Q: What does DFT-r2SCAN give for an In atom (with a share of the trapped electrons; neighbours O at 2.04, 2.06, 2.17 and 2.36 Å; nearest metal Ga at 2.66 Å; 1.77 Å from the defect) at an O vacancy (charge 0; the missing O was bonded to 3 In and 1 Ga; nearest metals Ga at 1.6 Å, In at 1.8 Å, In at 2.4 Å, In at 2.7 Å and In at 3.4 Å) in amorphous In-Ga-Zn oxide (In:Ga:Zn = 3:1:1) (remark: such values missed their lab check, which had only other elements; a learned potential made the glass)?
A: The ¹¹⁵In quadrupole coupling C_Q (eQV_zz/h) is -226 MHz and the η (EFG) is 0.60.

Q: What does LC-ωPBE + transition-state theory with a kT/h prefactor give for an AsGaIn≡As• centre near the interface of Al2O3 on As-terminated In0.5Ga0.5As(001) (1.3 Å into the In0.5Ga0.5As from interface 1, the upper As-terminated (001) face of In0.5Ga0.5As against Al2O3, total charge 0, reaction: As• + H2O → As-OH + H) (remark: one path at one site in one model; the released atom ends up bonded, not free; an end point may not be fully relaxed; may include a change elsewhere in the stack; more than one step, with one saddle converged; not checked against measurements)?
A: The base-10 logarithm of the reverse rate constant (s⁻¹) including zero-point energy at 125 °C is -2.9 and the base-10 logarithm of the reverse rate constant (s⁻¹) including zero-point energy at 400 °C is 3.8.

Q: What does optB88-vdW//r2SCAN+rVV10 give for the reaction O-H* + Hf(NMe2)4 → O-Hf(NMe2)3* + HNMe2 (Hf(NMe2)4 = tetrakis(dimethylamido)hafnium) at a full inhibitor layer of HCOOH (bound by HCOOH + OH* → CHO2* + H2O; 4.1 per nm²), less one molecule per cell, on amorphous SiO2 with 4.1×10¹⁴ OH/cm² (1.45 nm² surface unit cell) (remark: not checked against measurements; one patch of a glass that a learned potential made; the slab has a lower form)?
A: The reaction energy from the separated reactants to the adsorbed products is -2.25 eV and the net reaction energy with reactants and products at infinite separation is -1.72 eV.

Task: estimate the ωB97M-V/SMD//B3LYP-D4 with no outer waters result for [CoF(H2O)5]⁺ dissolved in water (oct., spin mult. 4).
Answer: HOMO energy -9.851 eV, energy of the lowest unoccupied molecular orbital (which may be diffuse) 0.475 eV, Gibbs energy of solvation in a continuum solvent -364.3 kJ/mol and dipole moment in the center-of-mass frame 8.16 D

Task: estimate the LDA on r2SCAN+rVV10 geometries result for La in place of Hf paired with a vacancy of O at the head-to-tail 90° domain wall on (011) in polar orthorhombic (Pca21) Hf0.5Zr0.5O2 (a twin that exchanges b and c, by the operation (a,c,b), cations ordered in planes that alternate along a, charge +1, defect at (0, 0, 0) and (0.25, -0.25, -0.25) of the non-polar parent's cell, 3-fold O site, one defect per 75 Å² of wall) (remark: not checked against measurements; the periodic cell distorts the wall's potential step; uncorrected for its images' field, which can attract the wall).
Answer: absolute value of the defect energy difference between the two domains 0.001 eV

Q: What does DFT-r2SCAN give for a recoiling O atom in Si2N2O (sinoite structure, axes c < b < a, bonded to 2 Si, 200-atom cell at 0 K, kicked along [0.34 -0.12 -1], 70° from pointing at a bonded neighbour, on a line that passes 0.9 Å from the N atom 3.4 Å ahead, one trajectory after a recoil of 10.9 eV) (remark: not checked against measurements)?
A: The maximum potential energy along the trajectory relative to the perfect crystal is 9.58 eV.

Task: estimate the scalar-relativistic MP2 result for a free pair of neutral fluorine and vanadium atoms (lowest-energy state found, with respect to the isolated atoms) (remark: not checked against measurements).
Answer: V(r = 1 Å) 26.42 eV, V(r = 1.1 Å) 13.80 eV, V(r = 1.2 Å) 5.679 eV, V(r = 1.3 Å) 0.753 eV, V(r = 1.4 Å) -2.253 eV and V(r = 1.5 Å) -4.142 eV

Q: What does ωB97M-V//ωB97X-D3(BJ) give for the gas-phase ion-pair formation e⁻ + MoO2Cl(OtBu) → MoOCl(OtBu)⁺ + O⁻ + e⁻ (remark: not checked against measurements)?
A: The thermodynamic threshold (T = 0 K) is 12.59 eV.

Q: What does DFT-r2SCAN give for aluminum-on-osmium-site plus osmium monovacancy pair in Os2Al3 in I4/mmm (remark: this method missed its lab check on diffusion in compounds; uses lower magnetic states in which it wasn't relaxed)?
A: The effective formation energy at 300 °C and exact stoichiometry is 2.87 eV.

Q: What does HSE06 on r2SCAN geometries give for a Ga atom (neighbours O at 1.81, 1.85, 1.88 and 1.88 Å; nearest metal Ga at 3.01 Å; 4.17 Å from the defect) at an O vacancy (charge +1; the missing O was bonded to 2 Ga and 1 Zn; nearest metals Ga at 1.5 Å, Zn at 2.3 Å, Ga at 2.4 Å, Ga at 3.0 Å and Ga at 3.1 Å) in amorphous Ga-Zn oxide (Ga:Zn = 2:1) (remark: a learned potential made the glass; this form is never the stable one in HSE06)?
A: The s-like net spin within the atom's PAW radius is 0.002 electrons, the p-orbital spin population in the atom's PAW sphere is 0.003 electrons and the net spin of d character in the atom's projector augmented-wave sphere is 0.001 electrons.

Task: estimate the HSE06 on r2SCAN+rVV10 geometries result for anatase-phase TiO2 with 1 Ti replaced by Dy and 1 O replaced by F in a cell of 8 formula units (lowest-energy configuration found, relaxed to zero stress, space group Cm) (remark: not checked against measurements; the anatase cell is probably only metastable; 4f levels left out).
Answer: theoretical energy band gap 3.66 eV

Q: What does DFT-PBEsol give for the rock-salt phase of Al0.75Sc0.25N containing 8.33 at.% Hf (cation basis) and 8.33 at.% C (anion basis) (cell and ions relaxed to zero stress, single Al32Sc12Hf4C4N44 SQS cell) (remark: not checked against measurements)?
A: The unit-cell edge length a is 4.239 Å.